HSE06 run on K3TlF6 (space group P21/c) finished: calculated minimum vertical gap between the valence and conduction bands = 5.94 eV